DFT results

According to r2SCAN+rVV10, HfO2 in the tetragonal P42/nmc structure with Al replacing 6.25% of the cations and F replacing 3.12% of the anions (stress-free, one quasi-random Hf30Al2O62F2 cell) has a mean Bader charge on Al atoms of 2.60 e, a mean Bader charge on Hf atoms of 2.74 e, a mean Bader charge on O atoms of -1.38 e and a mean Bader charge on F atoms of -0.84 e.